Relaxed structures from a DFT study of the reaction O-H* + In(acac)3 → O-In(acac)2* + Hacac (first ligand exchange) on hydroxylated α-Al2O3(0001), with 15.3 bridging OH per nm²

They can include metastable forms, forms that only their symmetry keeps from distorting, and reference structures, such as a clean host or a free molecule. Many lattices were held, and may come from another functional. Learned potentials proposed many of the starting structures, and made any amorphous part.

A free molecule (15 C, 21 H, 1 In and 6 O atoms), relaxed in r2SCAN+rVV10:
43
pbc="F F F"
In 0.036 -0.161 0.049
C 0.099 1.184 -4.177
C 0.308 1.233 -2.69
O 0.056 0.146 -2.078
C 0.749 2.431 -2.108
C 1.013 2.654 -0.749
C 1.501 4.008 -0.314
O 0.882 1.809 0.193
H 0.687 0.363 -4.593
H 0.367 2.116 -4.673
H -0.952 0.955 -4.378
H 0.915 3.264 -2.779
H 2.442 3.89 0.229
H 1.643 4.695 -1.148
H 0.78 4.434 0.389
C -3.925 1.619 0.92
C -2.578 1.006 1.178
O -1.971 0.597 0.137
C -2.109 0.929 2.497
C -0.908 0.347 2.928
C -0.587 0.348 4.397
O -0.032 -0.208 2.191
H -4.557 0.884 0.413
H -4.419 1.956 1.83
H -3.808 2.462 0.233
H -2.75 1.343 3.264
H -1.364 0.816 5
H -0.436 -0.682 4.729
H 0.361 0.872 4.549
C -0.858 -4.426 -0.739
C -0.043 -3.197 -0.449
O -0.724 -2.141 -0.247
C 1.354 -3.302 -0.415
C 2.267 -2.271 -0.149
C 3.736 -2.583 -0.131
O 1.98 -1.053 0.086
H -1.49 -4.234 -1.61
H -0.243 -5.306 -0.921
H -1.529 -4.617 0.102
H 1.772 -4.283 -0.605
H 3.947 -3.635 -0.323
H 4.148 -2.297 0.84
H 4.238 -1.966 -0.881

A slab (49 Al, 15 C, 42 H, 1 In and 90 O atoms), relaxed in r2SCAN+rVV10 with the first 35 atoms held:
197
Lattice="12.5758 0 0 -6.2879 10.891 0 0 0 27.5" pbc="T T F"
Al 0.001 0 6
Al 8.085 1.556 6
Al 3.594 3.112 6
Al -0.897 4.668 6
Al 7.187 6.224 6
Al 2.696 7.78 6
Al -1.796 9.335 6
O 11.002 0.59 6.137
O 1.299 1.069 6.137
O 3.871 1.453 6.137
O 6.511 2.146 6.137
O 9.383 2.625 6.137
O -0.621 3.009 6.137
O 2.019 3.702 6.137
O 4.892 4.181 6.137
O 7.464 4.565 6.137
O -2.472 5.258 6.137
O 0.401 5.737 6.137
O 2.972 6.121 6.137
O 5.612 6.814 6.137
O -4.091 7.293 6.137
O -1.519 7.677 6.137
O 1.121 8.369 6.137
O 3.994 8.848 6.137
O 6.565 9.233 6.137
O -3.37 9.925 6.137
O -0.498 10.404 6.137
O 2.074 10.788 6.137
Al 5.39 1.038 7.002
Al 0.899 2.594 7.002
Al 8.984 4.149 7.002
Al 4.492 5.705 7.002
Al 0.001 7.261 7.002
Al -4.49 8.817 7.002
Al 3.594 10.373 7.002
Al 2.695 0.518 7.28
Al 10.78 2.076 7.279
Al 6.289 3.632 7.277
Al 1.797 5.188 7.282
Al -2.694 6.742 7.28
Al 5.391 8.297 7.28
Al 0.899 9.854 7.277
O 4.277 0.067 8.284
O 6.785 0.558 8.27
O 9.598 0.929 8.27
O -0.215 1.625 8.279
O 2.294 2.112 8.283
O 5.102 2.487 8.28
O 7.87 3.179 8.271
O 10.386 3.673 8.274
O 0.616 4.043 8.285
O 3.376 4.731 8.285
O 5.886 5.224 8.278
O 8.701 5.602 8.271
O -1.106 6.295 8.279
O 1.4 6.784 8.277
O 4.209 7.151 8.275
O 6.971 7.845 8.281
O -3.092 8.337 8.28
O -0.282 8.716 8.283
O 2.478 9.402 8.275
O 4.99 9.897 8.277
O -4.774 10.269 8.28
Al -0.001 0.002 9.146
Al 8.085 1.556 9.13
Al 2.7 7.78 9.144
Al 3.587 3.107 9.152
Al -0.897 4.671 9.157
Al 7.189 6.221 9.153
Al -1.797 9.331 9.158
Al 5.388 1.039 9.599
Al 0.882 2.599 9.614
Al 8.998 4.16 9.603
Al 4.49 5.704 9.61
Al 0 7.26 9.61
Al -4.494 8.812 9.612
Al 3.599 10.377 9.605
O 8.355 0.12 10.446
O 6.699 2.027 10.449
O 9.208 2.511 10.43
O 7.464 4.792 10.433
O -2.27 5.173 10.435
O 3.805 8.729 10.441
O 11.184 0.503 10.469
O 1.101 0.966 10.472
O 3.869 1.668 10.474
O -0.622 3.226 10.487
O 2.205 3.581 10.479
O 4.706 4.062 10.472
O 0.227 5.632 10.471
O 2.967 6.335 10.464
O 5.798 6.692 10.468
O 8.299 7.187 10.471
O -1.505 7.913 10.477
O 1.302 8.257 10.469
O 6.556 9.455 10.453
O -3.179 9.81 10.464
O -0.681 10.32 10.482
Al 6.31 3.63 11.337
Al 2.674 0.5 11.373
Al 1.804 5.178 11.402
Al -2.69 6.747 11.402
Al 5.392 8.286 11.397
Al 0.905 9.863 11.375
Al 10.743 2.07 11.456
Al 8.144 1.596 11.675
Al 3.582 3.118 11.722
Al -0.915 4.689 11.719
Al 7.174 6.236 11.732
Al 2.67 7.792 11.704
Al -1.796 9.361 11.738
Al 6.261 10.889 11.703
H 3.14 9.918 12.384
O 7.665 3.123 12.539
O 10.5 3.588 12.513
O 8.719 5.791 12.547
O 5.114 9.787 12.511
O -4.78 10.421 12.543
O 2.445 1.995 12.613
H 0.366 2.168 12.62
O 5.141 2.575 12.585
H 8.417 3.74 12.562
O 0.626 4.218 12.589
O 3.194 4.636 12.637
O 6.041 5.081 12.599
H 3.947 5.255 12.649
O -1.303 6.217 12.628
O 1.563 6.674 12.627
H -0.546 6.828 12.634
O 4.206 7.317 12.552
O 6.744 7.748 12.628
O -2.925 8.238 12.609
O -0.241 8.967 12.604
O 2.337 9.383 12.551
O -2.269 10.873 12.641
O 7.067 0.489 12.694
H 4.636 0.725 12.652
O 9.575 1.154 12.667
O -0.381 1.534 12.667
H 7.487 8.374 12.674
H 6.289 1.036 12.885
H 2.827 1.684 13.438
H 6.472 4.769 13.402
H -2.59 7.912 13.449
H 5.349 2.9 13.467
H 10.346 3.518 13.465
H 0.727 4.546 13.485
H 8.963 5.635 13.467
H 1.985 6.417 13.454
H 4.388 7.533 13.467
H -0.066 9.337 13.479
H 4.979 9.769 13.47
H -4.592 10.588 13.466
H -0.998 1.795 13.988
In 8.664 0.472 14.411
O 11.053 2.243 14.772
H -0.16 7.323 14.896
H 5.804 8.004 14.942
O 3.999 9.899 14.896
H 1.146 2.206 15.037
O 9.496 4.524 15.028
O 7.108 1.919 15.066
O 1.052 9.782 15.128
H 5.201 3.549 15.461
H 6.587 4.661 15.532
C 3.873 8.784 15.495
C 1.364 8.637 15.582
C -0.776 2.807 15.691
C 5.168 8.09 15.834
C 2.663 8.158 15.823
C 0.204 7.719 15.853
C 0.544 2.158 15.953
C 6.093 3.818 16.032
C -2.365 4.712 16.02
C 7.076 2.676 16.083
H 0.39 1.099 16.184
H 5.013 7.1 16.265
H 2.737 7.181 16.287
H -0.614 8.284 16.307
C -1.204 3.922 16.362
H -3.14 6.675 16.397
O 9.272 0.784 16.502
H 0.476 6.875 16.488
H 5.715 8.713 16.549
H 1.091 2.639 16.763
H 5.796 4.155 17.027
C -2.715 5.843 16.962
C 7.882 2.563 17.223
H -0.591 4.267 17.188
C 8.913 1.632 17.373
H 9.086 5.477 17.646
H -1.869 6.182 17.56
H 7.705 3.258 18.035
H 10.748 1.619 18.457
C 9.677 1.581 18.67
H 9.477 0.623 19.16
H 9.41 2.391 19.349

A slab (49 Al, 15 C, 42 H, 1 In and 90 O atoms), relaxed in r2SCAN+rVV10 with the first 35 atoms held:
197
Lattice="12.5758 0 0 -6.2879 10.891 0 0 0 27.5" pbc="T T F"
Al 0.001 0 6
Al 8.085 1.556 6
Al 3.594 3.112 6
Al -0.897 4.668 6
Al 7.187 6.224 6
Al 2.696 7.78 6
Al -1.796 9.335 6
O 11.002 0.59 6.137
O 1.299 1.069 6.137
O 3.871 1.453 6.137
O 6.511 2.146 6.137
O 9.383 2.625 6.137
O -0.621 3.009 6.137
O 2.019 3.702 6.137
O 4.892 4.181 6.137
O 7.464 4.565 6.137
O -2.472 5.258 6.137
O 0.401 5.737 6.137
O 2.972 6.121 6.137
O 5.612 6.814 6.137
O -4.091 7.293 6.137
O -1.519 7.677 6.137
O 1.121 8.369 6.137
O 3.994 8.848 6.137
O 6.565 9.233 6.137
O -3.37 9.925 6.137
O -0.498 10.404 6.137
O 2.074 10.788 6.137
Al 5.39 1.038 7.002
Al 0.899 2.594 7.002
Al 8.984 4.149 7.002
Al 4.492 5.705 7.002
Al 0.001 7.261 7.002
Al -4.49 8.817 7.002
Al 3.594 10.373 7.002
Al 2.695 0.52 7.279
Al 10.781 2.075 7.28
Al 6.288 3.633 7.279
Al 1.799 5.187 7.279
Al -2.695 6.742 7.279
Al 5.391 8.299 7.281
Al 0.898 9.854 7.278
O 4.276 0.067 8.277
O 6.788 0.558 8.276
O 9.59 0.928 8.284
O -0.214 1.622 8.278
O 2.298 2.119 8.274
O 5.11 2.488 8.277
O 7.869 3.179 8.281
O 10.381 3.669 8.278
O 0.619 4.043 8.277
O 3.379 4.737 8.28
O 5.891 5.231 8.276
O 8.703 5.6 8.277
O -1.113 6.285 8.279
O 1.398 6.779 8.276
O 4.207 7.158 8.278
O 6.971 7.848 8.28
O -3.094 8.339 8.273
O -0.284 8.709 8.275
O 2.475 9.405 8.285
O 4.989 9.895 8.276
O -4.773 10.269 8.277
Al 8.077 1.557 9.146
Al -0.893 4.661 9.15
Al -1.797 9.332 9.143
Al -6.288 10.889 9.148
Al 3.598 3.116 9.151
Al 7.189 6.226 9.153
Al 2.695 7.776 9.151
Al 5.382 1.041 9.605
Al 0.911 2.595 9.607
Al 8.981 4.151 9.606
Al 4.495 5.714 9.613
Al -0.006 7.25 9.603
Al -4.493 8.821 9.61
Al 3.584 10.373 9.61
O 3.866 1.681 10.449
O -1.53 7.89 10.449
O 8.337 0.115 10.499
O 11.187 0.486 10.453
O 1.127 0.967 10.464
O 6.7 2.027 10.467
O 9.209 2.506 10.453
O -0.611 3.234 10.454
O 2.213 3.592 10.469
O 4.714 4.079 10.458
O 7.465 4.799 10.452
O -2.286 5.137 10.47
O 0.217 5.627 10.467
O 2.979 6.349 10.47
O 5.792 6.715 10.471
O 8.302 7.191 10.461
O 1.303 8.242 10.452
O 3.797 8.752 10.467
O 6.569 9.463 10.461
O -3.182 9.815 10.465
O -0.681 10.299 10.452
Al 2.715 0.526 11.401
Al 10.801 2.071 11.368
Al 6.3 3.646 11.386
Al 1.811 5.184 11.392
Al -2.7 6.73 11.386
Al 5.382 8.323 11.418
Al 0.863 9.808 11.364
Al 0.02 0.017 11.709
Al 8.096 1.585 11.705
Al 3.602 3.128 11.718
Al -0.911 4.677 11.718
Al 7.157 6.265 11.718
Al 2.676 7.81 11.72
Al -1.83 9.328 11.705
O 5.148 2.656 12.54
O -0.3 8.894 12.533
O -2.174 10.879 12.535
H 6.023 0.936 12.617
O 9.615 1.053 12.585
O -0.41 1.543 12.604
O 2.471 2.008 12.619
H 0.331 2.174 12.636
O 7.691 3.114 12.572
O 10.534 3.532 12.586
H 8.433 3.74 12.625
O 0.629 4.209 12.572
O 3.189 4.651 12.627
O 6.048 5.12 12.602
O 8.698 5.771 12.572
O -1.312 6.2 12.626
O 1.557 6.666 12.608
H -0.56 6.821 12.609
O 4.201 7.377 12.601
O 6.753 7.781 12.615
O -2.931 8.199 12.628
O 2.172 9.315 12.601
O 5.186 9.812 12.616
O -4.75 10.443 12.575
H 3.945 5.266 12.652
H 7.478 8.425 12.685
H 4.386 10.352 12.669
O 6.92 0.546 12.764
H 2.753 10.049 12.823
H -1.679 3.213 13.418
H 6.447 4.833 13.431
H 1.975 6.412 13.437
H -2.474 7.9 13.42
H 4.195 0.052 13.502
H 9.7 1.366 13.5
H 2.86 1.799 13.473
H 5.309 2.789 13.49
H 0.79 4.486 13.475
H 8.803 6.094 13.469
H 4.384 7.739 13.472
H -0.091 9.039 13.471
H -4.713 10.742 13.485
H -0.147 6.741 14.841
H -2.279 4.701 14.931
H 5.286 9.473 14.874
In 7.156 0.602 14.966
H 4.573 4.755 15.005
O 4.902 0.23 15.081
O 8.767 2.185 15.085
O 5.99 2.559 15.113
O 0.417 9.279 15.125
O 2.881 10.587 15.123
H -3.658 9.915 15.273
H 2.275 0.742 15.522
C 8.76 3.352 15.568
C 6.307 3.68 15.634
C 1.114 8.305 15.564
C 3.287 9.481 15.591
H -1.686 3.255 15.783
C 10.103 4.012 15.763
C 0.358 7.02 15.773
C 2.479 8.36 15.846
C 4.767 9.393 15.839
C 7.611 4.093 15.903
C 5.152 4.602 15.923
C -3.531 10.753 15.967
H 1.003 6.203 16.102
C 4.229 0.14 16.151
H 7.754 5.072 16.346
H 5.475 5.568 16.315
H 2.954 7.474 16.25
H 5.055 8.466 16.337
H 5.076 10.252 16.441
H -0.423 7.183 16.523
H 4.487 4.118 16.645
H -2.448 4.593 16.688
H -4.041 10.529 16.903
O 7.061 0.66 17.109
C 4.719 0.293 17.456
C 6.038 0.557 17.856
H 3.988 0.213 18.252
C 6.32 0.747 19.322
H 6.733 1.749 19.47
H 7.092 0.039 19.633
H 5.435 0.624 19.946

A slab (49 Al, 15 C, 42 H, 1 In and 90 O atoms), relaxed in r2SCAN+rVV10 with the first 35 atoms held:
197
Lattice="12.5758 0 0 -6.2879 10.891 0 0 0 27.5" pbc="T T F"
Al 0.001 0 6
Al 8.085 1.556 6
Al 3.594 3.112 6
Al -0.897 4.668 6
Al 7.187 6.224 6
Al 2.696 7.78 6
Al -1.796 9.335 6
O 11.002 0.59 6.137
O 1.299 1.069 6.137
O 3.871 1.453 6.137
O 6.511 2.146 6.137
O 9.383 2.625 6.137
O -0.621 3.009 6.137
O 2.019 3.702 6.137
O 4.892 4.181 6.137
O 7.464 4.565 6.137
O -2.472 5.258 6.137
O 0.401 5.737 6.137
O 2.972 6.121 6.137
O 5.612 6.814 6.137
O -4.091 7.293 6.137
O -1.519 7.677 6.137
O 1.121 8.369 6.137
O 3.994 8.848 6.137
O 6.565 9.233 6.137
O -3.37 9.925 6.137
O -0.498 10.404 6.137
O 2.074 10.788 6.137
Al 5.39 1.038 7.002
Al 0.899 2.594 7.002
Al 8.984 4.149 7.002
Al 4.492 5.705 7.002
Al 0.001 7.261 7.002
Al -4.49 8.817 7.002
Al 3.594 10.373 7.002
Al 2.694 0.518 7.28
Al 10.781 2.076 7.278
Al 6.289 3.634 7.278
Al 1.798 5.187 7.28
Al -2.695 6.743 7.279
Al 5.391 8.297 7.281
Al 0.899 9.853 7.278
O 4.278 0.066 8.284
O 6.788 0.558 8.277
O 9.594 0.928 8.274
O -0.213 1.626 8.274
O 2.299 2.114 8.278
O 5.109 2.486 8.283
O 7.867 3.179 8.273
O 10.385 3.675 8.272
O 0.62 4.046 8.278
O 3.381 4.731 8.284
O 5.887 5.226 8.277
O 8.7 5.601 8.275
O -1.11 6.294 8.278
O 1.399 6.783 8.274
O 4.208 7.152 8.276
O 6.968 7.846 8.281
O -3.096 8.337 8.275
O -0.284 8.717 8.282
O 2.477 9.403 8.283
O 4.989 9.894 8.275
O -4.777 10.267 8.28
Al 12.573 0.003 9.149
Al 8.086 1.561 9.132
Al -0.894 4.67 9.15
Al 2.699 7.774 9.147
Al 3.594 3.109 9.154
Al 7.187 6.222 9.156
Al -1.804 9.329 9.153
Al 5.388 1.04 9.604
Al 0.9 2.598 9.605
Al 8.989 4.163 9.606
Al 4.493 5.702 9.614
Al -0.006 7.26 9.607
Al -4.504 8.815 9.614
Al 3.597 10.369 9.607
O 11.189 0.497 10.439
O 9.219 2.519 10.429
O 7.458 4.789 10.44
O 8.355 0.119 10.481
O 1.106 0.964 10.455
O 3.869 1.669 10.469
O 6.704 2.018 10.471
O -0.611 3.244 10.458
O 2.213 3.586 10.468
O 4.716 4.064 10.48
O -2.276 5.158 10.455
O 0.224 5.636 10.466
O 2.97 6.337 10.464
O 5.794 6.695 10.471
O 8.293 7.188 10.465
O -1.521 7.91 10.461
O 1.304 8.251 10.459
O 3.802 8.731 10.456
O 6.548 9.457 10.467
O -3.185 9.813 10.46
O -0.678 10.323 10.488
Al 2.666 0.506 11.376
Al 10.809 2.087 11.379
Al 6.317 3.633 11.378
Al 1.809 5.179 11.394
Al -2.701 6.749 11.401
Al 5.389 8.292 11.409
Al 0.897 9.831 11.37
Al 12.539 0.021 11.719
Al 8.144 1.591 11.673
Al 3.586 3.115 11.72
Al -0.912 4.701 11.716
Al 7.159 6.236 11.73
Al 2.673 7.797 11.713
Al -1.819 9.364 11.728
O 8.711 5.78 12.532
O -0.268 8.941 12.55
O 5.093 9.8 12.534
H 3.051 9.946 12.535
O -4.791 10.425 12.546
O 9.647 1.12 12.556
O -0.413 1.549 12.619
O 2.436 2.001 12.594
H 0.347 2.157 12.645
O 5.139 2.57 12.579
O 7.666 3.075 12.561
O -2.051 3.577 12.575
O 0.628 4.222 12.567
O 3.192 4.633 12.635
O 6.065 5.073 12.63
O -1.304 6.228 12.621
O 1.558 6.672 12.616
H -0.55 6.845 12.598
O 4.206 7.321 12.56
O 6.74 7.753 12.631
O -2.942 8.235 12.603
O 2.274 9.358 12.581
O -2.288 10.863 12.642
H 4.613 0.713 12.71
H 8.39 3.699 12.731
H 3.949 5.246 12.656
H 7.48 8.382 12.675
O 7.069 0.515 12.794
H 6.286 1.096 12.878
H 9.74 1.54 13.427
H -2.598 7.935 13.449
H 2.753 1.721 13.456
H 5.314 2.86 13.482
H -1.782 3.36 13.472
H 0.78 4.483 13.476
H 6.507 4.84 13.46
H 8.8 5.768 13.488
H 1.964 6.421 13.452
H 4.429 7.483 13.477
H -0.105 9.115 13.488
H 4.962 9.819 13.485
H -4.598 10.612 13.464
In 7.873 0.288 14.848
H -0.444 6.848 14.825
O 9.051 2.087 14.974
H 5.519 8.404 14.992
O 7.864 4.693 15.1
O 0.536 9.317 15.127
O 3.413 10.001 15.091
O 6.099 1.513 15.189
H 4.089 3.058 15.364
H 5.44 4.206 15.431
H 11.532 1.322 15.501
C 1.028 8.214 15.548
C 3.469 8.815 15.552
C 0.021 7.128 15.78
C 2.383 7.955 15.783
C 9.858 2.588 15.852
C 8.778 4.867 15.922
H -3.747 7.012 15.85
C 4.857 8.315 15.863
C 4.929 3.401 15.974
C 5.919 2.289 16.188
H 0.458 6.238 16.234
H 2.624 6.975 16.179
H 4.867 7.278 16.2
C 9.771 3.9 16.291
C 10.962 1.702 16.357
H -0.775 7.514 16.422
C 8.853 6.222 16.608
H 5.286 8.952 16.644
H 10.525 0.83 16.854
H 4.556 3.81 16.914
O 7.959 0.307 17.043
H -0.946 2.224 17.043
H -2.055 4.22 17.007
H -2.844 6.346 17.243
H 7.954 6.348 17.22
C 6.559 2.193 17.428
C 7.513 1.233 17.793
H 6.291 2.93 18.175
H 9.144 1.565 19.109
C 8.092 1.271 19.181
H 8.068 0.266 19.61
H 7.574 1.969 19.837

A slab (49 Al, 15 C, 42 H, 1 In and 90 O atoms), relaxed in r2SCAN+rVV10 with the first 35 atoms held:
197
Lattice="12.5758 0 0 -6.2879 10.891 0 0 0 27.5" pbc="T T F"
Al 0.001 0 6
Al 8.085 1.556 6
Al 3.594 3.112 6
Al -0.897 4.668 6
Al 7.187 6.224 6
Al 2.696 7.78 6
Al -1.796 9.335 6
O 11.002 0.59 6.137
O 1.299 1.069 6.137
O 3.871 1.453 6.137
O 6.511 2.146 6.137
O 9.383 2.625 6.137
O -0.621 3.009 6.137
O 2.019 3.702 6.137
O 4.892 4.181 6.137
O 7.464 4.565 6.137
O -2.472 5.258 6.137
O 0.401 5.737 6.137
O 2.972 6.121 6.137
O 5.612 6.814 6.137
O -4.091 7.293 6.137
O -1.519 7.677 6.137
O 1.121 8.369 6.137
O 3.994 8.848 6.137
O 6.565 9.233 6.137
O -3.37 9.925 6.137
O -0.498 10.404 6.137
O 2.074 10.789 6.137
Al 5.391 1.038 7.002
Al 0.899 2.594 7.002
Al 8.984 4.149 7.002
Al 4.492 5.705 7.002
Al 0.001 7.261 7.002
Al -4.491 8.817 7.002
Al 3.594 10.373 7.002
Al 2.695 0.519 7.28
Al 10.78 2.074 7.279
Al 6.29 3.631 7.278
Al 1.798 5.187 7.28
Al -2.695 6.743 7.278
Al 5.39 8.298 7.281
Al 0.9 9.854 7.278
O 4.276 0.066 8.278
O 6.789 0.557 8.274
O 9.601 0.93 8.276
O -0.214 1.623 8.279
O 2.295 2.121 8.284
O 5.11 2.489 8.278
O 7.871 3.177 8.275
O 10.381 3.671 8.274
O 0.62 4.044 8.283
O 3.378 4.731 8.279
O 5.887 5.223 8.277
O 8.699 5.6 8.275
O -1.117 6.291 8.276
O 1.397 6.781 8.278
O 4.205 7.152 8.28
O 6.972 7.847 8.278
O -3.094 8.339 8.277
O -0.284 8.711 8.277
O 2.48 9.4 8.278
O 4.992 9.892 8.28
O -4.774 10.268 8.279
Al 8.09 1.552 9.145
Al 3.6 3.112 9.146
Al -0.902 4.667 9.147
Al 7.186 6.223 9.148
Al -1.797 9.335 9.149
Al 0.003 0.002 9.153
Al 2.693 7.778 9.155
Al 5.393 1.035 9.605
Al 0.901 2.6 9.615
Al 8.979 4.149 9.604
Al 4.491 5.707 9.609
Al -0.006 7.267 9.603
Al -4.496 8.817 9.609
Al 3.595 10.364 9.609
O 3.864 1.672 10.445
O 6.707 2.03 10.449
O 0.193 5.63 10.445
O 5.805 6.706 10.449
O 8.367 0.117 10.461
O 11.187 0.475 10.465
O 1.113 0.967 10.464
O 9.203 2.517 10.456
O -0.627 3.232 10.453
O 2.22 3.61 10.498
O 4.696 4.075 10.476
O 7.462 4.786 10.452
O -2.293 5.143 10.466
O 2.965 6.314 10.469
O 8.301 7.186 10.462
O -1.521 7.902 10.462
O 1.308 8.255 10.458
O 3.802 8.73 10.462
O 6.566 9.458 10.469
O -3.19 9.811 10.47
O -0.682 10.297 10.46
Al 2.692 0.514 11.392
Al 10.784 2.072 11.378
Al 6.301 3.622 11.382
Al 1.747 5.203 11.367
Al -2.696 6.739 11.386
Al 5.388 8.292 11.399
Al 0.905 9.847 11.381
Al 12.555 0.013 11.721
Al 8.069 1.574 11.707
Al 3.607 3.094 11.707
Al -0.925 4.685 11.718
Al 7.165 6.24 11.712
Al 2.681 7.783 11.733
Al -1.817 9.353 11.714
O 5.15 2.623 12.526
O 0.633 4.228 12.534
O 6.011 5.116 12.546
O 4.226 7.336 12.534
O 6.951 0.442 12.607
H 4.815 0.615 12.64
O 9.606 1.107 12.571
O -0.413 1.548 12.615
O 2.458 2.006 12.589
H 0.347 2.159 12.61
O 7.676 3.101 12.607
O -2.039 3.552 12.611
H 8.417 3.733 12.623
H 4.058 5.219 12.646
O 8.702 5.763 12.562
O -1.322 6.211 12.621
O 1.553 6.642 12.55
H -0.559 6.817 12.631
O 6.772 7.763 12.622
O -2.939 8.222 12.612
H 7.528 8.377 12.641
O -0.278 8.885 12.575
O 2.269 9.313 12.628
O 5.125 9.788 12.592
H 3.041 9.908 12.65
O -4.774 10.453 12.593
O -2.216 10.875 12.616
O 3.307 4.6 12.817
H 7.37 0.157 13.424
H 2.853 1.764 13.437
H -1.631 3.28 13.438
H 6.218 4.842 13.444
H -2.526 7.911 13.423
H 5.433 9.48 13.448
H 9.736 1.431 13.464
H 5.396 2.71 13.456
H 0.767 4.284 13.49
H 8.834 6.01 13.479
H 1.692 6.46 13.497
H 4.406 7.24 13.479
H -0.139 9.218 13.463
H -4.664 10.808 13.48
H 1.671 8.623 14.941
H 11.515 1.824 14.983
H 8.084 2.942 15.04
In 3.456 4.343 15.009
O 4.693 6.333 15.045
H 6.583 8.404 14.992
H -2.389 10.384 15
O 1.325 3.566 15.109
O 5.61 3.764 15.064
O 2.071 6.059 15.134
O 3.686 2.133 15.178
H 0.179 7.849 15.469
C 0.839 2.506 15.606
C 2.952 1.234 15.709
H -1.076 3.462 15.708
C 6.591 4.26 15.716
C 5.769 6.582 15.668
C -0.655 2.458 15.782
C 1.189 8.126 15.793
C 6.095 8.031 15.902
C 1.585 1.369 15.96
C 7.711 3.305 16.006
C -2.649 10.815 15.975
C 6.689 5.603 16.084
C 1.948 6.868 16.105
H 5.174 8.597 16.065
H 1.056 0.532 16.401
H 4.572 0.107 16.514
H 7.315 2.442 16.549
H -3.275 10.117 16.533
H 8.521 3.763 16.574
H 7.569 5.923 16.63
H 1.125 8.803 16.645
H -0.931 2.008 16.739
H 6.777 8.173 16.742
O 3.479 4.506 17.15
C 2.448 6.652 17.398
C 3.146 5.52 17.845
H 2.254 7.425 18.132
C 3.56 5.447 19.289
H 4.652 5.392 19.337
H 3.177 4.52 19.723
H 3.213 6.298 19.874
